1. O at the Σ13 (510)[001] symmetric tilt grain boundary in fcc Cu, one solute atom per 0.98 nm²: PBEsol (remark: the same calculation in r2SCAN missed its lab check) E_seg,min (from a bulk Cu interstitial site, negative if bound) -1.32 eV